First-principles data

SrMg$_2$Ag$_4$Zn (R$\bar{3}$m)
functional: r²SCAN
mean Bader atomic volume of strontium: 21.5 Å^3
mean Bader atomic volume of magnesium: 7.8 Å^3
mean Bader atomic volume of silver: 29.7 Å^3
mean Bader atomic volume of zinc: 15.1 Å^3

Hf2WSi2 (P4/mbm)
functional: r²SCAN
mean Bader atomic volume of hafnium: 13.4 Å^3
mean Bader atomic volume of tungsten: 20.5 Å^3
mean Bader atomic volume of silicon: 17.6 Å^3